Formula  Space group  Case  Method  Remark  Result
silicon  -  (O_i–Te_Si) defect complex, charge +1, spin 1/2, about Cs symmetry, nucleus: Si with 4 Si at 2.35 to 2.36 Å, 3.63 Å from the atom with the most spin, mean of 2 alike  DD-PBE0 on HSE06 geometries  probably depends on the cell's size  spin-up minus spin-down electron count in the atom's Voronoi cell 0.012 electrons
2H-MoTe2 (P63/mmc) with Nb on 2% of the Mo sites (2.6×10²⁰ cm⁻³)  -  bulk layered crystal, periodic array of neutral dopants, at the undoped r2SCAN+rVV10 lattice, no spin-orbit coupling  r²SCAN on r²SCAN+rVV10 geometries  not checked against measurements  hole–dopant coupling strength (RMS matrix element × cell volume, Δk = 1.08 Å⁻¹, 0.10 eV from the VBM) 23 eV Å³
I* on Ir(111) in the presence of 1.9 adsorbed MeCp per nm²  -  1.61 nm² cell  rev-vdW-DF2  -  adsorbate net charge from Bader charge analysis -0.05 e; ΔΦ (after minus before adsorption) -0.15 eV; wavenumber of the stiffest harmonic adsorbate mode 112 cm⁻¹
tantalum nitride  P-62m  B_i, another low site, B takes a site of N and pushes that atom out, B next to 1 N, host N displaced off the lattice sites, 0.29 Å from the nearest ideal N site  r2SCAN meta-GGA  -  B LVM energy (lowest of 3 modes, fixed host) 79 meV; B vibrational energy ħω (middle of three modes, frozen host lattice) 84 meV; highest of the three localised-mode energies of boron (frozen host) 97 meV